Computed values

SCAN run on TiSiC2 (space group P6_3mc), (11-20) biaxial strain, ε = +1.6% finished: volume = 12.0 Å³/atom